DFT results

HSE06 predicts that fluorite-type SnO2 in Fm-3m has a density of 7.785 g/cm³, a mean distance to the nearest neighbour of 2.186 Å, a lattice constant a of 5.047 Å and a shortest distance from Sn to another atom of 2.186 Å. Experimentally, SnO2 (tetragonal, hexagonal or orthorhombic) has a density of 6.95 g/cm³.